Computed values

Within transition-state theory on RPBE with r2SCAN+rVV10's prefactor, a single Ru adatom on Cu(100) with Ni in a quarter of its top layer (remark: not checked against measurements; the added element's arrangement is assumed) is found to have a per-path rate constant for hopping in the lowest-barrier direction at 25 °C of 1.1e-07 s⁻¹, a per-path rate constant for hopping in the lowest-barrier direction at 100 °C of 0.00094 s⁻¹, a per-path rate constant for hopping in the lowest-barrier direction at 250 °C of 29 s⁻¹ and a per-path rate constant for hopping in the lowest-barrier direction at 400 °C of 8900 s⁻¹.